According to RPBE//rev-vdW-DF2, Ti2C [Fd-3m] (remark: not checked against measurements) has a formation energy of -0.65 eV per atom.

At the harmonic transition-state theory on r²SCAN+rVV10//rev-vdW-DF2 level, the reaction SiFI3* → SiI3* + F* on Si-terminated C49-TiSi2(021) (axes a < c < b) (remark: the same calculation in rev-vdW-DF2 missed its lab check on barriers; the surface itself rearranges; an adsorbate has partly split; the path may rise further; only an estimate, as no saddle converged) shows a log10 of the backward rate constant in s⁻¹ (300 °C, per site at unit coverages) of 3.8.

According to DD-r²SCAN, a native nitrogen interstitial (N<sub>i</sub>) in beta-N<sub>4</sub>Si<sub>3</sub> (total magnetization (μB): 1 for q = -2, 0 for q = -3, metastable minimum for q = -2) (remark: one charge is never the lowest (negative U); an unsure charge correction) has a mass-weighted displacement ΔQ between the charge states (-2/-3) of 1.35 amu^½ Å and a largest displacement of an atom between the charge states (-2/-3) of 0.13 Å.

At the r²SCAN (VASP) level, S_N at the ISF on the (111) plane in AlN [F-43m, #216] (q = +1) (remark: not checked against measurements; uncertain by about 0.02 eV from the potential step across the fault) shows a segregation energy (on the site nearest the fault plane, negative if bound, from the side of the polar fault on which the guest's energy is lower) of 0.507 eV and a segregation energy (on the lowest site near the fault, negative if bound, from the side of the polar fault on which the guest's energy is lower) of -0.078 eV.

According to HSE06 hybrid DFT, Cr on Al's site in alpha-Al2O3 [R-3c] (net spin 3 μB at charge 0 and 4 μB at charge -1) (remark: such values missed their lab check) has a relaxation energy (charge 0, from the geometry of charge -1) of 1.63 eV, a Huang Rhys factor (charge 0, from the geometry of charge -1) of 23, an effective phonon energy (charge 0, along the 0/-1 configuration coordinate) of 64 meV, a relaxation energy (charge -1, from the geometry of charge 0) of 1.66 eV, a Huang Rhys factor (charge -1, from the geometry of charge 0) of 25 and an effective phonon energy (charge -1, along the 0/-1 configuration coordinate) of 59 meV.

According to r²SCAN+rVV10//rev-vdW-DF2, adsorbed CH<sub>3</sub>C(CH<sub>2</sub>)(CH<sub>3</sub>)N on silicon-terminated MoSi<sub>2</sub>(10-11) (hexagonal polymorph) (remark: the same calculation in rev-vdW-DF2 missed its lab check) has a formation energy (against CH4(g), NH3(g) and H2(g)) of 2.73 eV.

According to r²SCAN+rVV10//rev-vdW-DF2, the surface dissociation step C<sub>2</sub>H<sub>4</sub>* + * → CH<sub>2</sub>CH* + H* on Al/Ni-terminated NiAl(110) (remark: not checked against measurements) has a reaction energy (each species adsorbed separately) of 0.06 eV.

According to LDA on r²SCAN geometries, the intrinsic stacking fault on (111) in BN [F-43m] (under 2% tensile biaxial strain in the plane) (remark: not checked against measurements) has a fault energy of 246 mJ/m².

At the LAK on r²SCAN geometries level, an O atom (bonded to 4 In; 3.23 Å from the defect) at an O vacancy (charge 0; the missing O was bonded to 3 In; nearest metals In at 1.5 Å, In at 2.0 Å, In at 2.3 Å, In at 3.4 Å and In at 3.6 Å) in non-crystalline In<sub>2</sub>O<sub>3</sub> (remark: such values missed their lab check; a learned potential made the glass; it may ionize in a larger cell) shows a quadrupole coupling C_Q of ¹⁷O of -2.97 MHz.

According to RPBE at r²SCAN's lattice, the aluminum-oxygen pair (Al<sub>Si</sub>–O<sub>i</sub>) in Si (charge -1, C1 but nearly Cs symmetry, local vibrational mode: the 2nd highest of 2) has a harmonic wavenumber (64-site cell, one k-point) of 598 cm-1.

At the r²SCAN+rVV10 level, vanadium- and nitrogen-doped HfO<sub>2</sub> in the nonpolar Pbcn o-phase (3.12% of cation sites and 1.56% of anion sites, respectively) (relaxed lattice parameters and positions (zero stress), one Hf<sub>31</sub>VO<sub>63</sub>N SQS, no configurational averaging) shows an effective coordination number of V of 4.2, a mean bond length of V of 1.839 Å, an effective coordination number of Hf of 5.8, a mean bond length of Hf of 2.080 Å, an effective coordination number of O of 2.9 and a mean bond length of O of 2.075 Å.

According to PBE0-D3(BJ)//ωB97X-D3(BJ), dissociative electron ionisation of an isolated CH<sub>2</sub>NH<sub>2</sub> molecule giving neutral NH<sub>2</sub>CH, H⁺ and 2 outgoing electrons (parent molecule: aminomethyl radical) (remark: not checked against measurements) has a thermochemical threshold energy at 0 K of 16.89 eV.

According to PBEsol + non-self-consistent spin-orbit coupling on rescaled r²SCAN geometries, a suspended (111)-oriented film, 0.46 nm in thickness, of Mo<sub>3</sub>Si [Pm-3n, #223] (7-layer slab, Si-terminated on both sides) has a density of states at the Fermi level of 1.00 states/(eV atom).

According to r2SCAN meta-GGA, Cl substituting for Si at the coincidence interface of B20 CoSi(001) with bcc Ta(110) (most stable site, one solute atom per 1.15 nm², matched at 6:15 surface cells, rotated by 1°, Ta strained by 2.7% and -3.2%) (remark: an idealized interface, with no sites tried inside the Ta; the host has moments that may be an artifact; the interface was relaxed in a higher electronic state) has a shortest Cl-Co distance from the solute of 2.27 Å, a shortest Cl-Ta distance from the solute of 2.41 Å, a shortest Cl-Si distance from the solute of 2.92 Å, a Bader charge of the Cl solute of -0.78 e and a Voronoi volume of the Cl solute of 14.4 Å³.

According to transition-state theory on optB88-vdW//r²SCAN+rVV10 (no better than guessing on published processes), the initial uptake of MoO2Cl2 after the inhibitor butylphosphonic acid (100 Pa; a full layer wherever it stays) on TiN(111), with a full layer of O in the places of the next N, and H on one O in three versus amorphous HfO2 with 6.7 OH per nm² (precursor at 10 Pa) (remark: r2SCAN+rVV10 missed its lab check on sticking probabilities; first steps on ideal surfaces, not a film's selectivity; one patch of a glass that a learned potential made; the limits are for a further step that takes 1 s or no time; this approach missed its lab check on selectivity; uptake on HfO2 is rough; uptake on oxidised TiN is rough) has a lower limit of log10 of the uptake rate on oxidised TiN over that on HfO2 (250 °C) of 4.4, a lower limit of log10 of the uptake rate on oxidised TiN over that on HfO2 (400 °C) of 3.4, a lower limit of log10 of the uptake rate on oxidised TiN over that on HfO2 (550 °C) of 2.8, a upper limit of log10 of the uptake rate on oxidised TiN over that on HfO2 (250 °C) of 5.6, a upper limit of log10 of the uptake rate on oxidised TiN over that on HfO2 (400 °C) of 5.4 and a upper limit of log10 of the uptake rate on oxidised TiN over that on HfO2 (550 °C) of 5.2.

According to r2SCAN meta-GGA, a vacancy of Hf in monoclinic HfO2 [P21/c] (charge -4) (remark: such values missed their lab check) has an initial-state O 1s binding-energy shift from the perfect crystal (one atom 3.6 Å from the defect's centre) of -0.81 eV and an initial-state O 1s binding-energy shift from the perfect crystal (one atom 3.7 Å from the defect's centre) of -0.77 eV.

According to transition-state theory on r²SCAN+rVV10, the reaction HfCp(NMe2)3 → C11H22HfN3* + H* (by C-H scission; HfCp(NMe2)3 = (cyclopentadienyl)tris(dimethylamido)hafnium) on Cu (111), bare (A = 0.88 nm², P = 10 Pa) (remark: this method missed its lab check on sticking probabilities) has a log10 of the reverse rate constant in s⁻¹ (250 °C) of 10.6 and a log10 of the reaction probability per collision (250 °C) of -0.1.

At the ωB97X-D3(BJ) level, gaseous Mo(cod)(CO)⁻ (doublet, anion of: carbonyl(1,5-cyclooctadiene)molybdenum) shows a Hirshfeld charge on the Mo atom of 0.33 e, a Hirshfeld charge on the 1,5-cyclooctadiene ligand of -0.97 e, a Hirshfeld charge on the carbonyl ligand of -0.36 e, a Hirshfeld spin population on the Mo atom of 0.83, a Hirshfeld spin population on the 1,5-cyclooctadiene ligand of 0.09 and a Hirshfeld spin population on the carbonyl ligand of 0.08.

At the r2SCAN meta-GGA level, interstitial Mo in amorphous SiBCN containing 8% H (in the +1 charge state, mean over the most stable site of each cell) (remark: the glass is a bond-switching model; the guest binds to a flaw of the glass in some cells) shows a Bader charge of Mo of 1.37 e and a net spin moment of 1.7 μB.

At the B2GP-PLYP-D3(BJ)//ωB97X-D3(BJ) level, ion-pair production in the gas phase (e + WCl<sub>5</sub>(OH) → WCl<sub>4</sub>(OH)⁺ + Cl⁻ + e) (remark: not checked against measurements) shows a thermochemical threshold energy at 0 K of 6.94 eV.

According to B2GP-PLYP-D3(BJ)//ωB97X-D3(BJ), gaseous Mg(NMe2)(OH) (name: (dimethylamido)(hydroxo)magnesium) (remark: not checked against measurements; a structure keeps a stray imaginary mode) has an adiabatic ionization energy of 7.34 eV.

At the r2SCAN meta-GGA level, an In atom (neighbours O at 2.05, 2.30, 2.33 and 2.35 Å; nearest metal In at 3.22 Å; 2.09 Å from the defect) with the most spin in its sphere at an O vacancy (charge +1; the missing O was bonded to 3 In; nearest metals In at 2.1 Å, In at 2.3 Å, In at 2.4 Å, Ga at 3.6 Å and Zn at 3.7 Å) in InGaZnO<sub>4</sub> (amorphous, low density, 5.53 g/cm³) (remark: a learned potential made the glass; this form is never the stable one in HSE06) shows a net s spin on the atom (in its PAW sphere) of 0.159 electrons, a net p spin on the atom (in its PAW sphere) of 0.059 electrons and a net d spin on the atom (in its PAW sphere) of -0.004 electrons.

At the ωB97M-V//ωB97X-D3(BJ) level, the gas-phase dissociation AsH2Me⁺ → AsH2 + CH3⁺ (remark: not checked against measurements) shows a dissociation energy at 0 K of 3.42 eV.

According to rev-vdW-DF2, free-standing 2H-WS<sub>2</sub> monolayer with an adsorbed Cu atom (remark: not checked against measurements) has a formation energy when neutral (from fcc Cu) of 2.47 eV.